First-principles data

| formula | system | theory | remark | log10 of the net rate per site in s⁻¹, ignoring competing reactions (150 °C) | log10 of the net rate per site in s⁻¹, ignoring competing reactions (250 °C) | log10 of the net rate per site in s⁻¹, ignoring competing reactions (350 °C) |
|---|---|---|---|---|---|---|
| non-crystalline SiO2 with 4.1 surface OH groups per square nanometer | reaction O-[C6H15Si]* + HfCl4 → O-HfCl3* + [C6H15Si]Cl at a full inhibitor layer of butyl(dimethylamino)dimethylsilane (bound by SiMe2(nBu)(NMe2) + H* → SiC6H15* + C2H7N; 2.1 per nm²), less one molecule per cell,, at a gas pressure of 10 Pa, in a 1.45 nm² simulation cell | transition-state theory on HSE06-D3(BJ)//r2SCAN+rVV10 | not checked against measurements; one patch of a glass that a learned potential made; the slab has a lower form; with estimated vibrations | -6.6 | -5.4 | -4.7 |